A freestanding sheet of HfSSe was studied in DFT (PBEsol), where its E_vac − E_CBM equals 5.1 eV.
Within SevenNet-0 (machine-learned potential), Sr2SnNbO6 in P4/mmm, no. 123 is found to have a Voigt–Reuss–Hill shear modulus of 69.87 GPa, a Young's modulus (Voigt–Reuss–Hill average) of 179.8 GPa, a C11 of 275.4 GPa, a C12 of 65.07 GPa, a C13 of 76.53 GPa and a C33 of 276.3 GPa.
GaInAsN in Pmm2, no. 25 was studied in DFT (PBEsol), where its lowest ω_opt(Γ) (< 0 if imaginary) equals 77.62 cm^-1.
Within DFT-LDA, BiP6 in C2/m (+1.5% uniaxial strain along [001], other dimensions held) is found to have a computed energy gap of 0.0 eV.
AgBa3N in P63/mmc, no. 194 was studied in DFT (PBEsol), where its formation enthalpy equals -0.4 eV/atom.
Within r2SCAN meta-GGA, In4GaSc3N8 in P3m1, no. 156 is found to have an electron band mass of 0.20 m₀.
PbAl2TiO6 in P4/mmm, no. 123 (at 10 GPa) was studied in DFT (PBE), where its ΔV/V0 equals -4.772 %.
Within PET-OMAD-S (machine-learned potential), GeSiCSn in Pmm2, no. 25 is found to have an atomic volume of 18 Å³/atom.
Within DFT (PBE), Hf3Ru3BiAsP in P-6, no. 174 is found to have a N(E) within ~0.2 eV of EF of 0.454 states/eV per atom.
Within PBEsol+D3(BJ), Ba2ZrTiO6 in P4/mmm, no. 123 is found to have an atomic volume of 13 Å³/atom.
Sr3CoCrO6 in R-3c, no. 167 was studied in PBE+U, where its largest on-site spin moment equals 2.940 μ_B.
Within r2SCAN meta-GGA, lanthanum disilicate (La2Si2O7) in P21/m, no. 11 is found to have a lowest ω_opt(Γ) (< 0 if imaginary) of 57.09 cm^-1, a mean clamped-ion dielectric constant of 3.144 and an orientationally averaged refractive index in the long-wavelength limit of 1.773. Measurements on La2Si2O7 (phase not stated) find a refractive index of 1.752 (at 589 nm, least principal value).
Within PET-OMat-S (machine-learned potential), WCrO4 in P-421m, no. 113 (remark: doubtful: it relaxed to a cell whose proportions differ from the given one's by over 8%) is found to have a lowest ω_opt(Γ) (< 0 if imaginary) of 136.0 cm^-1.
Within revPBE+D3(BJ), Mg2SiGeO6 in Cm, no. 8 is found to have a computed smallest valence-to-conduction band gap at the same k-point of 3.598 eV.
fluorite-type SiO2 in Fm-3m was studied in SCAN (remark: doubtful: it includes the strain energy of another functional's geometry), where its total energy with respect to the C2221 structure equals 1283 meV atom⁻¹.
Within DFT (PBE), Ga2Al3P2As3 in Cm, no. 8 (+1.2% biaxial strain in the (001) plane) is found to have an atomic volume of 23 Å³/atom.
gray selenium (Se) (+0.8% biaxial strain in the (0001) plane) was studied in PBE+D3(BJ), where its a equals 4.090 Å, its lattice parameter c equals 5.110 Å, its mass density equals 5.314 g/cm^3, its mean nearest-neighbor separation equals 2.438 Å, its shortest Se–X distance (X in the first shell) equals 2.438 Å and its distance from selenium to the furthest atom in its first coordination sphere equals 2.438 Å. As measured, unstrained Se (hexagonal (metallic), P3121) has a density of 4.79 g/cm³. As measured, unstrained Se (trigonal A8, P3121) has a = 4.364, c = 4.959 Å (298 K).
Within DFT (PBE), MgCo5O6 in Cm, no. 8 is found to have a magnetic moment of 1.2 Bohr magnetons per atom.
CdSiMoO6 in P312, no. 149 was studied in DFT (PBEsol), where its C33 equals 149.6 GPa, its C44 equals 38.83 GPa, its Poisson's ratio (Voigt–Reuss–Hill average) equals 0.330, its vL (polycrystal) equals 6.229 km s⁻¹, its speed of sound (shear waves, polycrystal) equals 3.135 km s⁻¹ and its θD from the mean sound velocity equals 467.6 K.
Within TPSS, Ba2ScTaO6 in P4/mmm, no. 123 is found to have an atomic volume of 14 Å³/atom.
Within DFT (PBEsol), Sr2MgGe2O7 in P-421m (+1% uniaxial strain along [001]) (remark: doubtful) is found to have a harmonic mean of the directional hole effective masses of 5.589 m₀.
BaPO3 in P21/c was studied in DFT (PBEsol), where its harmonic mean of the directional hole effective masses equals 3.093 m₀.
Within WC, CaBe2As2 in P-3m1 is found to have a computed energy gap of 0.6 eV.
Within DFT (PBEsol), CrWB2 in Amm2, no. 38 (-1.2% biaxial strain in the (100) plane) is found to have a N(E) within ~0.2 eV of EF of 0.543 states/eV per atom, a Fermi velocity averaged over the Fermi surface of 4.316 10⁵ m/s and an average of the two in-plane principal stresses (tension taken as positive) of -8.348 GPa.